Calculated properties

| crystal | space group | case | theory | result |
|---|---|---|---|---|
| CaPbHf2O6 | P4/mmm | - | GGA-PBE | calculated direct gap Eg,dir 2.964 eV |
| niobium phosphide (NbP) | I41md | +0.8% uniaxial strain along [110] | GGA-PBEsol | mean atomic volume 15.6 A^3/atom |
| Sb3Ga3N4As2 | P3m1 | - | LDA | formation energy per atom 0.22 eV atom⁻¹ |
| Nb2S5 | I4/mmm | - | GGA-PBE | density of electronic states g(E) within roughly 0.2 eV on either side of the Fermi level 0.439 states/eV per atom |